{"compound": "Sc2Te3", "space_group": "Immm", "system": "(010) surface, 17.3 Å film", "method": "vdW-DF-cx", "remark": "doubtful: it includes the strain energy of another functional's geometry", "surface formation energy [J/m^2]": 0.46}
{"compound": "Zr₆C₅ (110) surface", "space_group": "C2/m", "system": "d_slab = 14.2 Å", "method": "LDA", "remark": "doubtful: it includes the strain energy of another functional's geometry", "surface formation energy [J/m^2]": 2.77}